{"compound": "monoclinic HfO2", "system": "Pd substitutional on Hf, N↑ − N↓ equivalent to 0 μB at q = 0 and 1 μB at q = -1", "method": "r2SCAN meta-GGA", "remark": "the host also self-traps holes; such energies were too low in their lab check", "vertical emission energy for recombination of a valence band hole with the defect in charge state -1 [eV]": 0.76, "vertical photoionisation energy for hole release from charge state 0 [eV]": 2.88}